InAl$_{2}$P$_{3}$ (space group R3, no. 146) by HSE06@PBE -> calculated E$_{gap}$ 2.42 eV
Sc$_{2}$O$_{3}$ (space group R$\bar{3}$c, no. 167), at 6 GPa by DFT (PBEsol) -> frequency of the lowest Γ-point optical mode (negative values denote imaginary frequencies) 215.0 cm⁻¹, average high-frequency dielectric constant 4.832, long-wavelength index of refraction (isotropic average) 2.198, n$_{e}$ − n$_{o}$ -0.090 [expt.: Sc2O3 (Ia-3) at ambient pressure: electronic permittivity 3.96 (square of refractive index); Sc2O3 (cubic, Ia-3) at ambient pressure: refractive index 1.9943 (at 589 nm)]
Sn$_{3}$SiO$_{8}$ (space group R$\bar{3}$, no. 148), +2.4% biaxial strain in the (0001) plane, other dimensions held by DFT (PBEsol) -> frequency of the lowest Γ-point optical mode (negative values denote imaginary frequencies) 91.23 cm⁻¹
AlIn (space group P4/mmm, no. 123) by PET-OMat-S (machine-learned potential) (remark: doubtful: it relaxed to a cell whose proportions differ from the given one's by over 8%) -> frequency of the lowest Γ-point optical mode (negative values denote imaginary frequencies) 82.71 cm⁻¹